DFT (r2SCAN) run on Ti2ZnN MAX phase finished: formation energy = -1.14 eV/atom